Co1 W3 [Pm-3n, #223]; MACE-MPA-0 (machine-learned potential); volume: 15 Å³/atom